1. Cu$_2$HfSe$_3$ (C2/m, No. 12), (110) face, 7.5 Å film: PBEsol E$_{vac}$ − E$_{CBM}$ 4.23 eV
2. Cd2HgO3 (Imm2): LDA formation energy per atom -0.83 eV/atom